At the optB88-vdW//rev-vdW-DF2 level, the reaction Ir(CH2CHCHCH2)Cp(g) + 7/2 H2(g) → Ir(s) + 9/2 C2H4(g) (remark: this method missed its lab check, putting depositions too far uphill) shows a reaction energy from total electronic energies of -0.98 eV, a ΔrG at 200 °C, pi = 1 bar for every gas of -1.22 eV, a ΔrG at 300 °C, pi = 1 bar for every gas of -1.36 eV and a ΔrG at 400 °C, pi = 1 bar for every gas of -1.49 eV. According to optB88-vdW//rev-vdW-DF2, the reaction Ru(dmpd)2(g) + 4 chd(g) → Ru(s) + 4 cyclo[CH2CH2CH2CH2CHCH](g) + 7/3 C6H6(g) (chd: 1,3-cyclohexadiene, dmpd: 2,4-dimethylpentadienyl) (remark: this method missed its lab check, putting depositions too far uphill) has a reaction energy from total electronic energies of -4.46 eV, a ΔrG at 200 °C, pi = 1 bar for every gas of -5.00 eV, a ΔrG at 300 °C, pi = 1 bar for every gas of -5.13 eV and a ΔrG at 400 °C, pi = 1 bar for every gas of -5.25 eV. According to rev-vdW-DF2, the reaction MoBr4(g) + CH3OH(g) → Mo(s) + CO(g) + 4 HBr(g) (remark: this method missed its lab check, putting depositions too far uphill) has a reaction energy from total electronic energies of 2.40 eV, a ΔrG at 200 °C, pi = 1 bar for every gas of 0.13 eV, a ΔrG at 300 °C, pi = 1 bar for every gas of -0.25 eV and a ΔrG at 400 °C, pi = 1 bar for every gas of -0.62 eV. According to r²SCAN+rVV10//rev-vdW-DF2, the reaction Ti(N(CH3)2)3Cp(g) + 2 Al(CH3)2Cl(g) + 15/2 H2(g) → TiAl(s) + Al(CH3)Cl2(g) + 3 HCN(g) + 11 CH4(g) (remark: this method missed its lab check, putting depositions too far uphill) has a reaction energy from total electronic energies of -2.82 eV, a ΔrG at 200 °C, pi = 1 bar for every gas of -5.51 eV, a ΔrG at 300 °C, pi = 1 bar for every gas of -6.19 eV and a ΔrG at 400 °C, pi = 1 bar for every gas of -6.84 eV. At the r²SCAN+rVV10//rev-vdW-DF2 level, the reaction Sc(Me-amd)Cp2(g) + 23/4 [AlH(CH3)2]2(g) → Al3Sc(s) + 12/5 AlCp(g) + 61/10 Al(CH3)3(g) + 2 HCN(g) + 59/10 H2(g) + 47/10 CH4(g) (Me-amd: N,N'-dimethylacetamidinate) (remark: this method missed its lab check, putting depositions too far uphill) shows a reaction energy from total electronic energies of 10.31 eV, a ΔrG at 200 °C, pi = 1 bar for every gas of 0.40 eV, a ΔrG at 300 °C, pi = 1 bar for every gas of -1.47 eV and a ΔrG at 400 °C, pi = 1 bar for every gas of -3.34 eV. According to rev-vdW-DF2, the reaction Co(acac)2(g) + 3 SiH2Cl2(g) → CoSi2(s) + CH3CHCHC(CH3)O(g) + CH3CCH(g) + SiCl2(g) + HCHO(g) + CO(g) + 4 HCl(g) + H2O(g) (acac: acetylacetonate) (remark: this method missed its lab check, putting depositions too far uphill) has a reaction energy from total electronic energies of 6.72 eV, a ΔrG at 200 °C, pi = 1 bar for every gas of 2.05 eV, a ΔrG at 300 °C, pi = 1 bar for every gas of 1.15 eV and a ΔrG at 400 °C, pi = 1 bar for every gas of 0.24 eV. At the optB88-vdW//rev-vdW-DF2 level, the reaction MoF5(g) + 13/4 SiH3Cl(g) → MoSi2(s) + 5/4 SiF4(g) + 13/4 H2(g) + 13/4 HCl(g) (remark: this method missed its lab check, putting depositions too far uphill) shows a reaction energy from total electronic energies of -4.49 eV, a ΔrG at 200 °C, pi = 1 bar for every gas of -6.03 eV, a ΔrG at 300 °C, pi = 1 bar for every gas of -6.33 eV and a ΔrG at 400 °C, pi = 1 bar for every gas of -6.63 eV. According to rev-vdW-DF2, the reaction Ni(iPr-dad)2(g) + 4 SiH2Cl2(g) → NiSi2(s) + 4 CH3C(CH2)NH2(g) + 2 SiCl2(g) + 2 C2H4(g) + 4 HCl(g) (iPr-dad: 1,4-diisopropyl-1,4-diazabutadiene) (remark: this method missed its lab check, putting depositions too far uphill) has a reaction energy from total electronic energies of 6.45 eV, a ΔrG at 200 °C, pi = 1 bar for every gas of 0.74 eV, a ΔrG at 300 °C, pi = 1 bar for every gas of -0.42 eV and a ΔrG at 400 °C, pi = 1 bar for every gas of -1.57 eV.